InSeCl (P21/c); HSE06+D3; calculated E_g (direct) 2.95 eV; D_calc 4.97 g/cc; formation energy with respect to competing phases -15 meV/atom; vs lab value: InSeCl (CdCl2 type, R-3m): density = 4.52 g/cm³ (experimental density, not X-ray)